Computed values

| crystal | space group | case | functional | remark | result |
|---|---|---|---|---|---|
| CrF3(01-12) slab at its fivefold-coordinated site | - | reaction Cr* + 3 F* + 2 SiCl4(g) → Cr vacancy + CrFCl2(g) + 2 SiFCl3(g) at a top Cr atom (originally bonded to 5 F), 1.27 nm² slab cell | HSE06-D3(BJ)//r2SCAN+rVV10 | r2SCAN+rVV10 missed its lab check on which materials etch; includes a rearrangement of the surface | energy change of the overall reaction per etched atom 4.65 eV |
| normal spinel magnesium aluminate | - | calcium replacing aluminum | r2SCAN with HSE06 band edges + a polaron self-interaction correction | such peaks were too low in GaN; this method missed its lab check on levels | photoluminescence peak energy for radiative recombination of a conduction-band electron with the defect in charge state 0 4.37 eV |
| acetylacetone (enol) adsorbed on Si(111), with one OH on each top Si atom | - | molecular adsorption, coverage 0.87 nm⁻² | r2SCAN+rVV10 | an idealized termination | E_def(surface) 0.27 eV; energy cost of distorting the adsorbate from its free geometry to its adsorbed geometry 0.06 eV; interaction energy of the deformed adsorbate and surface -1.16 eV; non-local dispersion part of the adsorption energy -0.34 eV |
| gas-phase formation of Y(CH3O)Cl2 and HCl from YCl3 and CH3OH by protonolysis | - | - | PBE0-D3(BJ)//ωB97X-D3(BJ) | the same calculation in ωB97M-V missed its lab check on transition metals' reaction enthalpies | ΔH of reaction at 298 K 32.5 kJ mol⁻¹ |
| substitutional S on the O site near the interface of amorphous HfO2 on monolayer WS2 | - | 0.7 Å into the amorphous HfO2 from interface 1, at a site bonded to 2 Hf, Fermi level at the VBM of monolayer WS2, against orthorhombic S8 and O2 molecules | r2SCAN+rVV10 | one site in one model; not checked against measurements | defect formation energy E_f for q = +1 2.59 eV; defect formation energy E_f for q = 0 2.79 eV |
| α-aluminum oxide | R-3c | complex of gallium replacing aluminum and calcium replacing aluminum, charge 0, spin 1/2, about C1 symmetry, nucleus: O with 3 Al at 1.87 to 2.00 Å, with the most spin | r2SCAN on HSE06 geometries | in a test radical the isotropic part was over 25% off the all-electron value | isotropic hyperfine parameter a for ¹⁷O -77.1 MHz; anisotropic ¹⁷O hyperfine coupling constant b (A∥ = a + 2b) -80.9 MHz |
| an N vacancy near the interface of Si2N2O on Si(001) | - | 3.3 Å into the amorphous Si2N2O from interface 1, at a site bonded to 3 Si | HSE06 hybrid DFT | one site in one model; shallow levels aren't counted | stable charge state at the Si VBM 1 e; q at EF = E_CBM of Si -1 e |
| the reaction CH3CH2O* → CH3CHO* + H* on Pt(111) | - | - | RPBE//rev-vdW-DF2 | the top lies below the separated reactants or products | reaction barrier measured from the adsorbed reactant -0.03 eV |